We ran HSE06 on Fe on Ga's site next to S on N's site in wurtzite GaN (P63mc) (charge +1, spin 5/2, about C3v symmetry, nucleus: Ga with 4 N at 1.94 to 1.98 Å, 4.77 Å from the atom with the most spin) (remark: the isotropic part lacks core polarization) and found that its principal value of A(⁶⁹Ga) closest to zero is 2.09 MHz, its ⁶⁹Ga A-tensor eigenvalue of intermediate magnitude is 2.09 MHz and its largest-magnitude principal value of the ⁶⁹Ga hyperfine tensor is 3.98 MHz.
When a substitutional bismuth impurity at the gallium site (BiGa) in monoclinic gallium(III) oxide (charge +1, spin 1/2, on the Ga site with 6 O at a mean 2.00 Å, about Cs symmetry, nucleus: Ga with 4 O at 1.81 to 1.85 Å, 3.44 Å from the atom with the most spin, mean of 2 alike) is calculated with HSE06 (remark: the isotropic part lacks core polarization), the principal value of A(⁶⁹Ga) closest to zero is 11.6 MHz, the ⁶⁹Ga A-tensor eigenvalue of intermediate magnitude is 11.9 MHz and the largest-magnitude principal value of the ⁶⁹Ga hyperfine tensor is 17.8 MHz.